3-fold coordinated vacancy in 5-nm-thick HfO$_2$ on 3.34-nm-thick SiO$_2$; HSE; binding energy 0.000 eV